{"formula": "hydroxylated ZnO(10-10) surface of wurtzite with 3.0 terminal OH, 3.0 bridging OH and 3.0 H2O molecules per nm²", "case": "surface O atom (bonded to Zn, and to Ti of the adsorbate; accepting an H bond from O; 0.1 Å below the adsorbate-free surface's top heavy atom) beside the adsorbed product of the step O-H* + TiCl4 → O-TiCl3* + HCl, at a coverage of 0.75/nm²", "xc": "r²SCAN+rVV10", "remark": "the product may have lower forms", "O-Zn bond distance [Å]": 1.94, "substrate–adsorbate bond distance d(O–Ti) [Å]": 1.71, "H-to-acceptor distance in the hydrogen bond received from oxygen [Å]": 1.86}